Computed values

AMSET without the carriers' screening of phonons (r2SCAN's bands fitted to HSE06's, with spin-orbit coupling) predicts that LaGeSe3 [P21/c] has a hole mobility at 900 K (AMSET) of 2 cm2/V·s, an AMSET-calculated p-type power factor maximized over carrier concentration at 900 K of 2.9 μW/(cm K²), an AMSET thermopower at 900 K for 10¹⁹ cm⁻³ hole doping of 464 μV/K, a ZT_max (p-type, T = 900 K, κph assumed) of 0.23, a second-best-axis μp at 900 K computed with AMSET of 2 cm2/V·s and an intrinsic hole–polar-phonon scattering rate at 900 K of 510.8 per ps.
AMSET without the carriers' screening of phonons (r2SCAN's bands fitted to HSE06's, with spin-orbit coupling) predicts that orthorhombic TaI2Cl2 [Immm] has a hole mobility at 900 K (AMSET) of 0.0 cm2/V·s, an AMSET-calculated p-type power factor maximized over carrier concentration at 900 K of 0.8 μW/(cm K²), an AMSET thermopower at 900 K for 10¹⁹ cm⁻³ hole doping of 572 μV/K, a ZT_max (p-type, T = 900 K, κph assumed) of 0.07, a second-best-axis μp at 900 K computed with AMSET of 0.0 cm2/V·s and an intrinsic hole–polar-phonon scattering rate at 900 K of 915.9 per ps.
AMSET without the carriers' screening of phonons (r2SCAN's bands fitted to HSE06's, with spin-orbit coupling) predicts that rhombohedral aluminium carbide [R-3m] has a hole mobility at 900 K (AMSET) of 4 cm2/V·s, an AMSET-calculated p-type power factor maximized over carrier concentration at 900 K of 13.4 μW/(cm K²), an AMSET thermopower at 900 K for 10¹⁹ cm⁻³ hole doping of 547 μV/K, a ZT_max (p-type, T = 900 K, κph assumed) of 0.76, a second-best-axis μp at 900 K computed with AMSET of 5 cm2/V·s and an intrinsic hole–polar-phonon scattering rate at 900 K of 248.4 per ps.
AMSET without the carriers' screening of phonons (r2SCAN's bands fitted to HSE06's, with spin-orbit coupling) gives cristobalite-like germanium diselenide [I-42d] a hole mobility at 900 K (AMSET) of 4 cm2/V·s, an AMSET-calculated p-type power factor maximized over carrier concentration at 900 K of 8.0 μW/(cm K²), an AMSET thermopower at 900 K for 10¹⁹ cm⁻³ hole doping of 494 μV/K, a ZT_max (p-type, T = 900 K, κph assumed) of 0.51, a second-best-axis μp at 900 K computed with AMSET of 4 cm2/V·s and an intrinsic hole–polar-phonon scattering rate at 900 K of 317.9 per ps.
AMSET without the carriers' screening of phonons (r2SCAN's bands fitted to HSE06's, with spin-orbit coupling) gives triclinic Ba9Nb2O(CN2)N8 [P-1] a hole mobility at 900 K (AMSET) of 0.0 cm2/V·s, an AMSET-calculated p-type power factor maximized over carrier concentration at 900 K of 0.3 μW/(cm K²), an AMSET thermopower at 900 K for 10¹⁹ cm⁻³ hole doping of 599 μV/K, a ZT_max (p-type, T = 900 K, κph assumed) of 0.02, a second-best-axis μp at 900 K computed with AMSET of 0.0 cm2/V·s and an intrinsic hole–polar-phonon scattering rate at 900 K of 732.1 per ps.
AMSET without the carriers' screening of phonons (r2SCAN's bands fitted to HSE06's, with spin-orbit coupling) predicts that Hg2Cd2ZnTe5 [C2] (temperature: 900, bands: hse06, carriers: holes, doping: 19) has a hole mobility at 900 K (AMSET) of 19 cm2/V·s, a second-best-axis μp at 900 K computed with AMSET of 18 cm2/V·s, a ratio of POP to total scattering rate for holes in the pristine crystal at T = 900 K of 93 %, an intrinsic hole–polar-phonon scattering rate at 900 K of 160.4 per ps, an AMSET-calculated mobility at 900 K for a hole concentration of 10¹⁹ cm⁻³ of 18 cm2/V·s and an electrical conductivity σ computed with AMSET for 10¹⁹ cm⁻³ hole doping at 900 K of 28 S/cm.
AMSET without the carriers' screening of phonons (r2SCAN's bands fitted to HSE06's, with spin-orbit coupling) gives tetragonal Bi2OSe2 [P4/nmm] (temperature: 900, bands: hse06, carriers: holes, doping: 19) a hole mobility at 900 K (AMSET) of 34 cm2/V·s, a second-best-axis μp at 900 K computed with AMSET of 51 cm2/V·s, a ratio of POP to total scattering rate for holes in the pristine crystal at T = 900 K of 93 %, an intrinsic hole–polar-phonon scattering rate at 900 K of 193.7 per ps, an AMSET-calculated mobility at 900 K for a hole concentration of 10¹⁹ cm⁻³ of 33 cm2/V·s and an electrical conductivity σ computed with AMSET for 10¹⁹ cm⁻³ hole doping at 900 K of 105 S/cm.
AMSET without the carriers' screening of phonons (r2SCAN's bands fitted to HSE06's, with spin-orbit coupling) gives orthorhombic Ca3Sn2O7 [Cmc21] a hole mobility at 900 K (AMSET) of 0.0 cm2/V·s, an AMSET-calculated p-type power factor maximized over carrier concentration at 900 K of 0.7 μW/(cm K²), an AMSET thermopower at 900 K for 10¹⁹ cm⁻³ hole doping of 689 μV/K, a ZT_max (p-type, T = 900 K, κph assumed) of 0.06, a second-best-axis μp at 900 K computed with AMSET of 0.0 cm2/V·s and an intrinsic hole–polar-phonon scattering rate at 900 K of 1218.3 per ps.
AMSET without the carriers' screening of phonons (r2SCAN's bands fitted to HSE06's, with spin-orbit coupling) gives tetragonal Bi2OS2 [P4/nmm] (temperature: 900, bands: hse06, carriers: holes, doping: 19) a hole mobility at 900 K (AMSET) of 32 cm2/V·s, a second-best-axis μp at 900 K computed with AMSET of 49 cm2/V·s, a ratio of POP to total scattering rate for holes in the pristine crystal at T = 900 K of 93 %, an intrinsic hole–polar-phonon scattering rate at 900 K of 192.0 per ps, an AMSET-calculated mobility at 900 K for a hole concentration of 10¹⁹ cm⁻³ of 32 cm2/V·s and an electrical conductivity σ computed with AMSET for 10¹⁹ cm⁻³ hole doping at 900 K of 58 S/cm.
AMSET without the carriers' screening of phonons (r2SCAN's bands fitted to HSE06's, with spin-orbit coupling) predicts that monoclinic bismuth diselenide (BiSe2) [C2/m] has a hole mobility at 900 K (AMSET) of 17 cm2/V·s, an AMSET-calculated p-type power factor maximized over carrier concentration at 900 K of 15.9 μW/(cm K²), an AMSET thermopower at 900 K for 10¹⁹ cm⁻³ hole doping of 413 μV/K, a ZT_max (p-type, T = 900 K, κph assumed) of 0.87, a second-best-axis μp at 900 K computed with AMSET of 25 cm2/V·s and an intrinsic hole–polar-phonon scattering rate at 900 K of 216.0 per ps.
AMSET without the carriers' screening of phonons (r2SCAN's bands fitted to HSE06's, with spin-orbit coupling) gives rhombohedral Sr2PBr [R-3m] a hole mobility at 900 K (AMSET) of 0.0 cm2/V·s, an AMSET-calculated p-type power factor maximized over carrier concentration at 900 K of 4.2 μW/(cm K²), an AMSET thermopower at 900 K for 10¹⁹ cm⁻³ hole doping of 680 μV/K, a ZT_max (p-type, T = 900 K, κph assumed) of 0.36, a second-best-axis μp at 900 K computed with AMSET of 0.0 cm2/V·s and an intrinsic hole–polar-phonon scattering rate at 900 K of 1269.1 per ps.
AMSET without the carriers' screening of phonons (r2SCAN's bands fitted to HSE06's, with spin-orbit coupling) gives Mg2CdZn2Te5 [C2] (temperature: 900, bands: hse06, carriers: holes, doping: 19) a hole mobility at 900 K (AMSET) of 12 cm2/V·s, a second-best-axis μp at 900 K computed with AMSET of 12 cm2/V·s, a ratio of POP to total scattering rate for holes in the pristine crystal at T = 900 K of 94 %, an intrinsic hole–polar-phonon scattering rate at 900 K of 192.7 per ps, an AMSET-calculated mobility at 900 K for a hole concentration of 10¹⁹ cm⁻³ of 11 cm2/V·s and an electrical conductivity σ computed with AMSET for 10¹⁹ cm⁻³ hole doping at 900 K of 17 S/cm.
AMSET without the carriers' screening of phonons (r2SCAN's bands fitted to HSE06's, with spin-orbit coupling) gives tetragonal LiCuIn2Te4 [I-4] a hole mobility at 900 K (AMSET) of 23 cm2/V·s, an AMSET-calculated p-type power factor maximized over carrier concentration at 900 K of 18.8 μW/(cm K²), an AMSET thermopower at 900 K for 10¹⁹ cm⁻³ hole doping of 430 μV/K, a ZT_max (p-type, T = 900 K, κph assumed) of 1.00, a second-best-axis μp at 900 K computed with AMSET of 22 cm2/V·s and an intrinsic hole–polar-phonon scattering rate at 900 K of 114.3 per ps.
AMSET without the carriers' screening of phonons (r2SCAN's bands fitted to HSE06's, with spin-orbit coupling) predicts that trigonal Mg2ZnAs2 [P3m1] has a hole mobility at 900 K (AMSET) of 10 cm2/V·s, an AMSET-calculated p-type power factor maximized over carrier concentration at 900 K of 15.9 μW/(cm K²), an AMSET thermopower at 900 K for 10¹⁹ cm⁻³ hole doping of 422 μV/K, a ZT_max (p-type, T = 900 K, κph assumed) of 0.60, a second-best-axis μp at 900 K computed with AMSET of 7 cm2/V·s and an intrinsic hole–polar-phonon scattering rate at 900 K of 251.7 per ps.
AMSET without the carriers' screening of phonons (r2SCAN's bands fitted to HSE06's, with spin-orbit coupling) predicts that orthorhombic magnesium hydroxyfluoride (Mg(OH)F) [Pnma] has a hole mobility at 900 K (AMSET) of 1 cm2/V·s, an AMSET-calculated p-type power factor maximized over carrier concentration at 900 K of 1.8 μW/(cm K²), an AMSET thermopower at 900 K for 10¹⁹ cm⁻³ hole doping of 549 μV/K, a ZT_max (p-type, T = 900 K, κph assumed) of 0.15, a second-best-axis μp at 900 K computed with AMSET of 0.0 cm2/V·s and an intrinsic hole–polar-phonon scattering rate at 900 K of 1387.2 per ps.
AMSET without the carriers' screening of phonons (r2SCAN's bands fitted to HSE06's, with spin-orbit coupling) predicts that tetragonal Zn2TeSe [I-42d] has a hole mobility at 900 K (AMSET) of 12 cm2/V·s, an AMSET-calculated p-type power factor maximized over carrier concentration at 900 K of 15.2 μW/(cm K²), an AMSET thermopower at 900 K for 10¹⁹ cm⁻³ hole doping of 453 μV/K, a ZT_max (p-type, T = 900 K, κph assumed) of 0.81, a second-best-axis μp at 900 K computed with AMSET of 12 cm2/V·s and an intrinsic hole–polar-phonon scattering rate at 900 K of 182.4 per ps.